DFT results

Formula, Symmetry, System, Functional, Remark, Result, expt.
CdZn7O8, P3m1, -2% biaxial strain in the (11-20) plane, PBEsol+D3, -, theoretical bandgap 0.3 eV, -
CaHMgP, R3̄m, -, PBEsol, -, electron band mass 0.49 mₑ, -
C₁₈H₁₂N₄, P1̄, -, MVS, -, electron band mass 1.66 mₑ, -
As₄BIn₅Sb₂, P3m1, -, PBEsol, -, mean atomic volume 28 Å3/atom, -
GaMnNbRu, F4̄3m, -, PBEsol, -, VRH Poisson's ratio 0.316; polycrystalline longitudinal sound velocity 6.139 km s⁻¹; transverse acoustic velocity v_T in polycrystalline form 3.185 km s⁻¹; Debye characteristic temperature from elastic data 443.1 K, -
AuGe4, P3121, -, r²SCAN, -, density ρ 8.209 g cm⁻³; mean NN distance 2.640 Å; a-axis lattice constant 6.382 Å; unit-cell edge length c 8.386 Å; mean distance d_avg of the 8 nearest atoms from the Au site 2.707 Å, -
Au₂CdSe₂SiTe₂, Fmm2, -, SG4, -, theoretical bandgap 0.0 eV, -
C₂Fe₃Ga, P6₃/mmc, -, PBEsol+DMFT, -, largest long-lived d-shell local moment in the paramagnetic state 1.081 Bohr magnetons; largest equal-time local magnetic moment of any d shell 1.961 Bohr magnetons; mass enhancement factor 2.111, -
Ba₂Pd₂Pt₂Sb₃, I4̄m2, -, r²SCAN, -, density of states within about 0.2 eV of the Fermi energy 0.377 states/eV per atom; shear modulus (VRH average) 30.10 GPa; Young's modulus (Voigt–Reuss–Hill average) 80.39 GPa; elastic stiffness coefficient c11 118.3 GPa; elastic stiffness coefficient c12 51.31 GPa; elastic stiffness coefficient c13 65.86 GPa, -
NiPSbZr₂, P6₃/mmc, ε_biax = +2.4% in the (0001) plane, MACE-MPA-0 (machine-learned potential), -, strain energy per atom 12.48 meV atom⁻¹; average in-plane stress (tensile positive) 4.334 GPa, -
AuGaS₂, P4₂/m, -, M05-2X, -, theoretical bandgap 6.7 eV, -
PPt₅Ti, P4/mmm, ε_biax = +1% in the (001) plane, r²SCAN, -, strain along the (001) plane normal -1.099 %, -
Li₂MgS₄Si, I4̄2m, -, HSEsol, -, "theoretical direct gap E_g,dir 4.439 eV; median energy of optical transitions 8.427 eV", -
CFeLaN, P4/nmm, under an applied pressure of 10 GPa, PBEsol, -, mean atomic volume 11 Å3/atom, -
AlFeO₄, I4₁md, -, OFR2, -, density of states within about 0.4 eV of the Fermi energy 0.253 states/eV per atom; largest on-site spin moment 2.093 Bohr magnetons, -
AsCsI₆Li₂, R3̄, -, r²SCAN, without LO-TO splitting, highest Γ-point phonon frequency 247 cm⁻¹, -
CdHg₂Te₄Zn, R3m, -, PBEsol, -, wavenumber of the lowest-lying optical phonon at the Brillouin zone centre (negative if imaginary) 18.99 cm⁻¹, -
C₄H₄N₆S₂, C2/c, under an applied pressure of 4 GPa, rVV10, -, "theoretical direct gap E_g,dir 3.181 eV", -
Ca₂GeS₄, P2₁/m, same cell size and shape as Sr₂GeS₄, HSE06, -, mean NN distance 2.403 Å; mean distance d_avg of the 6 nearest atoms from the Ca site 3.025 Å, -
GeNi₂Si, Fm3̄m, under an applied pressure of 8 GPa, r²SCAN, -, theoretical bandgap 0.0 eV, -
BiGaNa, C2/m, -, r²SCAN, -, density of states within about 0.2 eV of the Fermi energy 0.073 states/eV per atom, -
As₂Br₂MoW, P3m1, ε_biax = -1% in the (0001) plane, rev-vdW-DF2, -, electron band mass 0.43 mₑ, -
Hf₃Rh₅, Pbam, -, HSE06, -, theoretical bandgap 0.0 eV, -
Cr₂FeO₈Sr, P3̄m1, -, HSE06, doubtful: it includes the strain energy of another functional's geometry, ΔH_f -1.8 eV per atom, -
Co₃Rh₂, I4/mmm, under an applied pressure of 2 GPa, MACE-MPA-0 (machine-learned potential), -, mean atomic volume 12 Å3/atom, -
C10H24Cu2N4O8, P-1, at 8 GPa, HSE06+D3(BJ), not the ground state, theoretical bandgap 3.4 eV, -
As₂CsMg₄Sb, P4/mmm, ε_biax = +2% in the (100) plane, DSH, -, theoretical bandgap 1.7 eV, -
LaO₂TeY, I4mm, -, PBEsol, without LO-TO splitting, highest Γ-point phonon frequency 466 cm⁻¹, -
MnSe (manganese(II) selenide), P6₃/mmc, -, revTPSS, -, theoretical bandgap 0.2 eV, "MnSe (NaCl type, Fm-3m): band gap = 2.5 eV"
MnNb₂, I4/mmm, -, OFR2, -, mean atomic volume 15 Å3/atom, -
CuMgRuTa, F4̄3m, -, r²SCAN, -, a-axis lattice constant 6.214 Å; density ρ 10.24 g cm⁻³; mean NN distance 2.691 Å, -
Al₄Fe₃, I4/mmm, -, r²SCAN, -, a-axis lattice constant 3.035 Å; unit-cell edge length c 19.79 Å; density ρ 5.018 g cm⁻³; mean NN distance 2.512 Å, -